Zr2SiN4 (space group Pm) was studied in DFT-PBEsol, where its ΔEf equals -1.24 eV per atom. Mg3STe2 (space group P-3m1) was studied in MACE-MPA-0 (machine-learned potential) (remark: without LO-TO splitting), where its highest-frequency Γ mode without LO–TO splitting equals 267 cm-1. Within DFT (LDA), B2NP (space group P-4m2) (remark: without LO-TO splitting) is found to have a highest-frequency Γ mode without LO–TO splitting of 917 cm-1. S5SeTe2Ti4 (space group P3m1) (at 2 gigapascals) was studied in PBE+D3(BJ), where its a-axis lattice constant equals 3.369 Å, its cell parameter along the c axis equals 23.83 Å, its mass density equals 4.863 g/cm³ and its avg. NN distance rNN equals 2.479 Å. Within DFT (LDA), MnW (space group Cmmm) is found to have a DOS(EF) of 0.916 states/eV per atom, a mean Fermi velocity ⟨vF⟩ of 4.448 10⁵ m/s, a near-EF spin polarization of 37.76 % and a maximum spin magnetic moment on a single atom of 1.284 μB. Within BLYP+D3(BJ), Ga4Se3S (space group R3m) (+1.6% biaxial strain in the (0001) plane) is found to have a strain energy Es of 4.375 meV per atom and a mean in-plane stress σ∥ (positive = tensile) of 1.673 GPa. Within DFT-PBE, Ni2RuSi6 (space group P-3m1) is found to have a N(E) within ~0.2 eV of EF of 0.268 states/eV per atom. Within GFN1-xTB (tight binding), Mo2S3Se (space group P3m1) (uniaxial strain ∥ [0001]: -3%, transverse dimensions constant) (remark: doubtful: it relaxed to a cell whose proportions differ from the given one's by over 8%) is found to have an effective mass of electrons of 0.80 m0.